Formula	Symmetry	Method	Remark	Magnetic moment per atom [Bohr magnetons per atom]
P2S3	C2	r2SCAN+rVV10	-	0.00
trigonal MoO2S2Sn	P3m1	r2SCAN+rVV10	-	0.00
monoclinic NiO6V2	C2/c	r2SCAN+U	the magnetic order is undecided	0.22
hexagonal Se4Ti3	P6_3/m	PBEsol	-	0.00
orthorhombic Hf8O15	Imm2	r2SCAN	-	0.00
orthorhombic HfSbZr	Pnma	r2SCAN	-	0.00
La3Au3BiSb3	R3m	HSE06	-	0.00
Cs2HfGe3O9	P212121	r2SCANh	-	0.00
trigonal AlAsBeCaSi	P3m1	r2SCAN	-	0.00
cubic GeIrV	F-43m	r2SCAN+rVV10	-	0.00
Sr4CdSi7	P-6m2	r2SCAN	-	0.00
cubic Mo2O4Zn	Fd-3m	r2SCAN+U	-	0.00
tetragonal YC2	I4/mmm	r2SCAN	-	0.00
orthorhombic Ga2Li4Zn	Cmcm	r2SCAN	-	0.00
Sc5MoTcC7	Amm2	r2SCAN	-	0.00
hexagonal HIr4Li5	P6_3/mmc	r2SCAN+rVV10	-	0.00